DFT results

## Mg2ZrO4 in Fd-3m, neutral missing Mg atom (v_Mg), 28-atom cell, from the pure elements
PBEsol results
formation energy E_f: 9.24 eV

## RbK3Sn2I12 in P1
PBEsol results
E_mix (ref. K2SnI6 and Rb2SnI6, both P21/c): 1.085 meV atom⁻¹

## Ca4SeTe3 in Cmmm, P substituting for Te (site 2 of 2), 16.7% P
HSE06 results
computed largest Eg near the Fermi energy: 2.095 eV
computed HOMO-LUMO energy gap ΔEHL: 0.000 eV

## Mo4Se7S in R3m, ultrathin sheet, 1 layer
LDA results
remark: doubtful
conduction band minimum below the vacuum level: 3.87 eV

## Ca2GeS4 in Fddd, (001) surface, 11.3 Å film
PBEsol results
VBM depth below vacuum: 6.10 eV

## silver gallate(010) surface in Pna2_1, 14.2 Å film
HSE06 results
computed lowest direct bandgap: 1.933 eV
expt.: bulk AgGaO2 (β, Pna21): band gap 2.1 eV

## Mo4BSi(101) surface in P4/mcc, 9.2 Å film
HSE06 results
computed VBM–CBM gap: 0.00 eV

## Ta2NbFe8Ga in P3m1, neutral Fe vacancy (site 3 of 4), 36-atom cell
r2SCAN results
remark: doubtful: the cells may be in different spin or electronic states, so their differences needn't come from the stated change
mean radial shift ⟨Δr⟩ of the defect's first neighbours (negative if inward): -0.135 angstrom
maximum atomic displacement in the host lattice: 0.231 angstrom

## Mg3LaAl8 in P3, neutral Mg antisite on the Al site (Mg_Al) (site 2 of 4), 36-atom cell
WC results
N(E) within ~0.4 eV of EF: 0.436 states/eV per atom

## Au8In2SnPbSb4 in Cmmm
HSE06 results
N(E) within ~0.4 eV of EF: 0.377 states/eV per atom
E_mix (ref. Au4InSnSb2 and Au4InPbSb2, both I4/mmm): -1.818 meV atom⁻¹

## Ga3BN4 in P-43m
PBEsol+D3 results
cell volume per atom: 10.0 Å³ per atom

## Ta5Mo(010) surface in Cmmm, 6.9 Å film
r2SCAN results
surface energy σ: 2.70 J/m2

## Co2Ag2Cu3(100) surface in C2/m, 8.5 Å film
PBEsol results
net spin moment: 0.51 μB per atom

## YPt5Ga2 in Fmmm
r2SCAN results
lattice parameter a: 5.817 angstrom
unit-cell parameter b: 5.815 angstrom
c-axis lattice parameter: 15.13 angstrom
density: 15.62 g/cm^3
mean NN distance: 2.672 angstrom
mean interatomic distance between gallium and its 12 nearest neighbouring atoms: 2.722 angstrom

## CuRh2O4 in Fd-3m, O-site F (F_O), 1 in 16
r2SCAN results
remark: doubtful: the cells may differ in a second way, such as a distortion that only some of them made, so their differences needn't come from the stated change
N(E) within ~0.4 eV of EF: 0.490 states/eV per atom
near-EF spin polarization: -39.91 %

## InGa5PAs5 in Pm, Ga-site Al (Al_Ga) (site 4 of 5), 1 in 10
r2SCAN results
ΔE_sub: -0.35 eV

## TiSiGe in Pm
RPA@r2SCAN results
E_mix (ref. TiSi2 and TiGe2, both Cmcm): 14.75 meV atom⁻¹

## SrGe2I6, ultrathin sheet
LDA results
VBM depth below vacuum: 6.24 eV

## PtAu3(11-20) surface in P-6m2, 5.6 Å film
HISS results
workfunction: 5.11 eV

## Y2Ir4RhB4 in Fmmm, neutral missing Ir atom (v_Ir) (site 2 of 2), 33-atom cell, from the pure elements
MS-B86bl results
remark: doubtful: it includes the strain energy of another functional's geometry
formation energy E_f: 2.84 eV

## HfTa2TiSe8 in Cm, ultrathin sheet, 1 layer
LDA results
workfunction: 5.20 eV

## CaLaCuTe3 in P21/m
HSE06 results
lattice parameter a: 8.874 angstrom
unit-cell parameter b: 4.346 angstrom
c-axis lattice parameter: 10.12 angstrom
density: 5.410 g/cm^3
mean NN distance: 2.941 angstrom
angle between the a and c axes of the conventional cell: 100.5 degrees

## La2Rh5B4 in Fmmm
PBEsol results
formation energy per atom: -0.72 eV per atom

## beryllium diphosphide(001) surface in P4_12_12, 12.7 Å film
r2SCAN results
conduction band minimum below the vacuum level: 4.02 eV

## Ba2Rh in P-3m1, neutral missing Rh atom (v_Rh) (site 2 of 2), 36-atom cell
r2SCAN results
mean radial shift ⟨Δr⟩ of the defect's first neighbours (negative if inward): 0.135 angstrom
maximum atomic displacement in the host lattice: 0.159 angstrom

## W4Mo3(110) surface in C2/m, 4.3 Å film
HSE06 results
N(E) within ~0.2 eV of EF: 0.723 states/eV per atom

## Pt4Cu3Al3(11-20) surface in P3m1, 8.3 Å film
HSEsol results
remark: doubtful: it includes the strain energy of another functional's geometry
surface energy σ: 1.48 J/m2

## La2Au4GaGe3 in C222, Ge-site As (As_Ge) (4-fold site), 1 in 9
PBEsol results
ΔE_sub: 0.15 eV

## ScNi4Cu in F-43m, neutral Cu antisite on the Sc site (Cu_Sc), 24-atom cell
OFR2 results
N(E) within ~0.4 eV of EF: 0.963 states/eV per atom

## Sc2O in I41/amd, (001) surface, 12.0 Å film
HSE12s results
workfunction: 3.22 eV

## MoRhP(010) surface in Pnma, 7.8 Å film
HSE06 results
remark: doubtful: it includes the strain energy of another functional's geometry
surface energy σ: 2.79 J/m2

## BaCoS2O8 in C2/m
PET-OMat-S (machine-learned potential) results
Voigt–Reuss–Hill shear modulus: 25.56 GPa
Hill Young's modulus EH: 65.86 GPa
VRH Poisson's ratio: 0.288
polycrystalline longitudinal sound velocity: 4.840 km s⁻¹
isotropic aggregate VS: 2.639 km s⁻¹
Debye temperature from elastic constants: 358.2 K